HSE06 predicts that RbCaRhF6 (F-43m) has an atomic volume of 14.5 Å³/atom.